RPA@r2SCAN run on MgCdSe2 (P-4m2) finished: excess enthalpy over a mechanical mixture of F-43m MgSe and F-43m CdSe = 4.675 meV atom⁻¹